Calculated properties

DFT (r2SCAN) run on FrScSe2 [P63/mmc] finished: lattice constant a = 4.065 Å, lattice constant c = 16.82 Å
hybrid DFT (HSE06) run on rhombohedral ZnHg₂CdS₄ [R3m, rhombohedral], Ga replacing Zn, 1 of 4 replaced (remark: doubtful: it includes the strain energy of another functional's geometry) finished: substitution energy = 1.12 eV
DFT (PBEsol) run on triclinic CuWO4 [P-1] (remark: not the ground state) finished: net moment = 0.16 μB per atom
DFT (PBEsol) run on triclinic AlIn₅P₂As₄ [P1, triclinic], Ga replacing In (site 1 of 5), 1 of 15 replaced finished: computed widest gap near the Fermi level = 0.264 eV, computed gap between filled and empty levels = 0.264 eV
HSE12s+SOC run on (110) tetragonal InNbZr₂ surface [P4/mmm, tetragonal], 12.4 Å thin film finished: work function = 4.29 eV
HSE03 run on EuCl2 [Pnma], (010) surface, 6.6 Å film finished: net moment = 2.33 μB per atom
HSE06+D3 run on monoclinic ordered GaSe₀.₅S₀.₅ [Cm, monoclinic] finished: volume = 24.2 Å³ per atom
HSEsol run on tetragonal MgCaGe [P4/nmm, tetragonal] finished: computed widest gap near the Fermi level = 0.539 eV, computed gap between filled and empty levels = 0.539 eV
SCAN+rVV10 run on Chevrel-phase Mo₃S₄, B replacing S (4-fold site), 1 of 16 replaced (remark: doubtful: it includes the strain energy of another functional's geometry) finished: substitution energy = 3.47 eV
DFT (r2SCAN) run on monoclinic Ni₃PtPdGeSi₃ [Pm, monoclinic] finished: mean distance from Pd to its 5 nearest neighbours = 2.531 Å, mean distance from Pt to its 5 nearest neighbours = 2.504 Å
DFT (r2SCAN) run on (101) tetragonal BiU₂N₂ surface [I4/mmm, tetragonal], 11.0 Å thin film finished: surface energy = 1.06 J/m²
hybrid DFT (HSE06) run on (10-10) hexagonal Ni₂Nb surface [P6₃/mmc, hexagonal], 4.1 Å thin film finished: work function = 4.01 eV